Simulation summary

Crystal, Symmetry, System, Method, Remark, Result
tetragonal Mn2FeAl, No. 123, at the lattice parameters of Mn2FeGa, PBEsol, -, mean nearest-neighbor separation 2.484 Å; ⟨d⟩ from the Al site to its 12 NNs 2.556 Å
KLi2SbSe2S2, Fmm2, -, PBEsol, -, longitudinal acoustic velocity (polycrystalline average) 3.504 km/s; polycrystalline transverse sound velocity 1.935 km/s; elastic-constant Debye temperature TD 219.9 K
orthorhombic SrCaNi2C2, No. 69, -, BLYP, -, electronic density of states near the Fermi level (within about 0.4 eV) 0.480 states/eV per atom; frequency of the highest optical mode at Γ in the computed cell 760.3 cm⁻¹
rhombohedral ordered AlP0.5Sb0.5, No. 160, +2.25% axial strain along [0001] at fixed cross-section, PBEsol, without LO-TO splitting, ω_max(Γ) 411 cm⁻¹